Simulation summary

Compound, Symmetry, Case, Theory, Remark, Result
clean monoclinic HfO2(001) slab, -, "C atom (in C6H15O3Si; bonded to 2 H, O and C; C-O 1.49 Å, C-C 1.50 Å) of reacted Si(OEt)4 (split into C6H15O3Si (on Hf and O) and C2H5O (on Hf)), coverage = 0.95/nm2", r²SCAN on r²SCAN+rVV10 geometries, "the surface is metastable, as it has a lower form; other products may be lower", "ground-state Bader charge of C 0.34 e; Bader charge on core-ionised C, counting the hole's positive charge -0.63 e; gain in QTAIM electron population of the adsorbate due to the core hole (exaggerates the charge transfer) 0.16"
"hydroxylated anatase TiO2(001), with 4.7 terminal OH per nm²", -, "C atom (bonded to 2 C and N) of intact adsorbed aniline, coverage 0.78 per nm²", r²SCAN on r²SCAN+rVV10 geometries, the real surface's full reconstruction is left out, "ground-state Bader charge of C 0.23 e; Bader charge on core-ionised C, counting the hole's positive charge -0.88 e; gain in QTAIM electron population of the adsorbate due to the core hole (exaggerates the charge transfer) 0.13"
clean amorphous InGaZnO4 surface, -, "C atom (bonded to H and 2 C, and to Zn of the surface; one of 2 alike) of adsorbed InCp (with a ligand detached from its metal), coverage = 0.86/nm2", r²SCAN on r²SCAN+rVV10 geometries, "one small patch, and a learned potential made the glass; partly dissociated, with a bond stretched by over 18%", "ground-state Bader charge of C -0.15 e; Bader charge on core-ionised C, counting the hole's positive charge -1.29 e; gain in QTAIM electron population of the adsorbate due to the core hole (exaggerates the charge transfer) 0.28; spread of initial-state C 1s binding-energy shifts over like sites (maximum minus minimum) 0.10 eV"
germanium (100) surface in the 2×1 reconstruction with one hydrogen atom bonded to each dimer atom, -, "C atom (in C2H5; bonded to 2 H and C, and to Ge of the surface) of the adsorbed product of the step Ge-H* + ZnEt2 → Ge-Et* + ZnHEt, coverage = 0.78/nm2", r²SCAN on r²SCAN+rVV10 geometries, the product may have lower forms, "ground-state Bader charge of C -0.30 e; Bader charge on core-ionised C, counting the hole's positive charge -1.17 e; gain in QTAIM electron population of the adsorbate due to the core hole (exaggerates the charge transfer) 0.49"
4H-SiC, P63mc, "Tc on Si's site, 4H polytype, charge -1, on the Si site with 4 C at 1.89 to 1.90 Å, atom: C with 3 Si at 1.83 Å and 1 Tc at 2.03 Å, 2.0 Å from the defect", r²SCAN, -, ground-state Bader charge of C -2.44 e; change in C Bader charge relative to the perfect crystal 0.29 e
hydroxyl-covered hexagonal La2O3(0001) bearing 10.0 OH groups per square nanometer, -, "C atom (in C2H3O2; bonded to 2 O and C) of the adsorbed product of the step OH* + AcOH → OAc* + H2O, coverage = 0.83/nm2", r²SCAN on r²SCAN+rVV10 geometries, "one of several forms of this termination; the surface is metastable, as it has a lower form; the product may have lower forms; a little less sure, as it converged slowly", "Bader charge on core-ionised C, counting the hole's positive charge 0.44 e; gain in QTAIM electron population of the adsorbate due to the core hole (exaggerates the charge transfer) 0.22"
Mo(110) (clean surface), -, "C atom (bonded to H and 2 C, and to 2 Mo of the surface; one of 2 alike) of intact adsorbed Ru(acac)3, coverage = 0.65/nm2", r²SCAN on r²SCAN+rVV10 geometries, "partly dissociated, with a bond stretched by over 18%; at best metastable, as a reacted form is lower", "ground-state Bader charge of C -0.24 e; Bader charge on core-ionised C, counting the hole's positive charge -1.21 e; gain in QTAIM electron population of the adsorbate due to the core hole (exaggerates the charge transfer) 0.84"
Cu(111) (clean surface), -, "C atom (bonded to O and 3 C) of intact adsorbed tBuOH, coverage = 1.14/nm2", r²SCAN on r²SCAN+rVV10 geometries, the hole is probably overscreened in this small cell, "Bader charge on core-ionised C, counting the hole's positive charge -0.61 e; gain in QTAIM electron population of the adsorbate due to the core hole (exaggerates the charge transfer) 0.36"
bare (111) face of Cu2O, -, "C atom (bonded to 2 H, C and S) of intact adsorbed EtSH, coverage = 0.81/nm2", r²SCAN on r²SCAN+rVV10 geometries, "another termination may be more stable; the surface is metastable, as it has a lower form; less sure, as electrons probably drifted into a level that the hole pulls down", "Bader charge on core-ionised C, counting the hole's positive charge -1.09 e; gain in QTAIM electron population of the adsorbate due to the core hole (exaggerates the charge transfer) 0.34"
single C atom inserted into amorphous Ta36Si14N50, -, "in one cell, at the most stable site, with nearby atoms Si 1.91, Ta 2.08, Ta 2.15, Ta 2.28 Å away", r²SCAN, "a most stable site has a host atom moved to another place, and a lower one may have been missed; a learned potential made the glass", C net atomic charge (Bader partitioning) -1.98 e; est. partial vol. of C 2.6 Å³; maximum host-atom displacement (N atom) 2.05 Å
single C atom inserted into amorphous Ta2N, -, "one periodic cell, energetically preferred site, d(Ta) = 2.15, 2.16, 2.18, 2.22, 2.25, 2.30 Å", r²SCAN, "a most stable site has a host atom moved to another place, and a lower one may have been missed; a learned potential made the glass", C net atomic charge (Bader partitioning) -1.97 e; est. partial vol. of C 6.3 Å³; maximum host-atom displacement (N atom) 2.94 Å
bare Co(0001), -, "C atom (bonded to 2 H, N and C; one of 3 alike) of intact adsorbed NEt3, coverage 1.19 per nm²", r²SCAN on r²SCAN+rVV10 geometries, the hole is probably overscreened in this small cell, "Bader charge on core-ionised C, counting the hole's positive charge -0.79 e; gain in QTAIM electron population of the adsorbate due to the core hole (exaggerates the charge transfer) 0.38"
β-Si3N4(0001) slab terminated by 6.0 OH and 6.0 NH per square nanometer of surface, -, "C atom (in C16H40N4Ta, which has no bond to the surface; bonded to 3 H and C; one of 9 alike) of reacted Ta(NtBu)(NEt2)3 (turned into C16H40N4Ta (with H from the slab, with no bond to the surface)), coverage = 0.67/nm2", r²SCAN on r²SCAN+rVV10 geometries, "the surface is metastable, as it has a lower form; other products may be lower", "ground-state Bader charge of C 0.04 e; Bader charge on core-ionised C, counting the hole's positive charge -1.08 e; gain in QTAIM electron population of the adsorbate due to the core hole (exaggerates the charge transfer) 0.05; spread of initial-state C 1s binding-energy shifts over like sites (maximum minus minimum) 0.29 eV"
"Ru(0001)-p(2×2)-O (θ = 1/4, hcp sites)", -, "C atom (bonded to H, 2 C and Mo; one of 2 alike) of intact adsorbed Mo(C6H6)2, coverage = 0.99/nm2", r²SCAN on r²SCAN+rVV10 geometries, "partly dissociated, with a bond stretched by over 18%; at best metastable, as a reacted form is lower; a bond of the surface opens", "ground-state Bader charge of C -0.24 e; Bader charge on core-ionised C, counting the hole's positive charge -1.27 e; gain in QTAIM electron population of the adsorbate due to the core hole (exaggerates the charge transfer) 0.84; spread of initial-state C 1s binding-energy shifts over like sites (maximum minus minimum) 0.20 eV"
clean monoclinic ZrO2(-111) slab, -, "C atom (in C12H10Co2O6; bonded to O, C and 2 Co) of reacted dicobalt hexacarbonyl tert-butylacetylene (rearranged), coverage = 0.75/nm2", r²SCAN on r²SCAN+rVV10 geometries, other products may be lower, ground-state Bader charge of C 0.71 e
clean diamond(100)-(2×1) surface with symmetric dimers, -, "C atom (bonded to H, N and C) of intact adsorbed pyridine, coverage = 0.99/nm2", r²SCAN on r²SCAN+rVV10 geometries, -, "ground-state Bader charge of C 0.78 e; Bader charge on core-ionised C, counting the hole's positive charge -0.52 e; gain in QTAIM electron population of the adsorbate due to the core hole (exaggerates the charge transfer) 0.46"
Ta(110) (clean surface), -, "C atom (in C2H6N; bonded to 3 H and N; one of 2 alike) of the adsorbed product of the step Ti(NMe2)4 → Ti(NMe2)3* + NMe2*, coverage = 0.81/nm2", r²SCAN on r²SCAN+rVV10 geometries, the product may have lower forms, "ground-state Bader charge of C 0.38 e; Bader charge on core-ionised C, counting the hole's positive charge -0.78 e; gain in QTAIM electron population of the adsorbate due to the core hole (exaggerates the charge transfer) 0.57; spread of initial-state C 1s binding-energy shifts over like sites (maximum minus minimum) 0.12 eV"
bare (10-10) face of AlN, -, "C atom (bonded to H, 2 C and N; one of 2 alike) of intact adsorbed SiH3(NiPr2), coverage = 1.08/nm2", r²SCAN on r²SCAN+rVV10 geometries, "at best metastable, as a reacted form is lower", "ground-state Bader charge of C 0.27 e; Bader charge on core-ionised C, counting the hole's positive charge -0.75 e; gain in QTAIM electron population of the adsorbate due to the core hole (exaggerates the charge transfer) 0.15; spread of initial-state C 1s binding-energy shifts over like sites (maximum minus minimum) 0.11 eV"
"bare cubic TaN(100), distorted", -, "C atom (bonded to 3 H and C; one of 2 alike) of intact adsorbed ZnEt2, coverage 0.65 per nm²", r²SCAN on r²SCAN+rVV10 geometries, "the thin slab distorts; the surface is metastable, as it has a lower form", "ground-state Bader charge of C 0.03 e; Bader charge on core-ionised C, counting the hole's positive charge -1.11 e; gain in QTAIM electron population of the adsorbate due to the core hole (exaggerates the charge transfer) 0.45; spread of initial-state C 1s binding-energy shifts over like sites (maximum minus minimum) 0.06 eV"
"Si(100)-(2×1):H,NH2 with one of each on every dimer and all NH2 along the same edge of the row", -, "C atom (bonded to 2 H, C and Al; one of 3 alike) of intact adsorbed AlEt3, coverage = 0.85/nm2", r²SCAN on r²SCAN+rVV10 geometries, -, "ground-state Bader charge of C -0.63 e; Bader charge on core-ionised C, counting the hole's positive charge -1.30 e; gain in QTAIM electron population of the adsorbate due to the core hole (exaggerates the charge transfer) 0.08; spread of initial-state C 1s binding-energy shifts over like sites (maximum minus minimum) 0.22 eV"
"TiN(111), with a full layer of NH in the places of the next N", -, "C atom (bonded to 3 H and C; one of 2 alike) of intact adsorbed AlMe2(OiPr), coverage 1.08 per nm²", r²SCAN on r²SCAN+rVV10 geometries, an idealized termination; the hole is probably overscreened in this small cell, "Bader charge on core-ionised C, counting the hole's positive charge -1.12 e; gain in QTAIM electron population of the adsorbate due to the core hole (exaggerates the charge transfer) 0.37"
clean NiSi(010) surface (indexed in Pnma with b as the shortest axis), -, "C atom (bonded to 3 H and N; one of 8 alike) of intact adsorbed Sn(NMe2)4, coverage = 0.44/nm2", r²SCAN on r²SCAN+rVV10 geometries, "the thin slab distorts; the surface is metastable, as it has a lower form; at best metastable, as a reacted form is lower", ground-state Bader charge of C 0.36 e; spread of initial-state C 1s binding-energy shifts over like sites (maximum minus minimum) 0.34 eV
Ir(111) (clean surface), -, "C atom (bonded to 3 C, and to Ir of the surface) of intact adsorbed (1,3-cyclohexadiene)(methylcyclopentadienyl)iridium, coverage = 0.98/nm2", r²SCAN on r²SCAN+rVV10 geometries, "partly dissociated, with a bond stretched by over 18%", ground-state Bader charge of C -0.08 e
bare β-Ga2O3(010), -, "C atom (bonded to 3 H and Si; C-Si 1.85 Å) of intact adsorbed SiMe2(NMe2)2, coverage 0.73 per nm²", r²SCAN on r²SCAN+rVV10 geometries, "the surface is metastable, as it has a lower form; at best metastable, as a reacted form is lower", "ground-state Bader charge of C -0.79 e; Bader charge on core-ionised C, counting the hole's positive charge -1.42 e; gain in QTAIM electron population of the adsorbate due to the core hole (exaggerates the charge transfer) 0.12"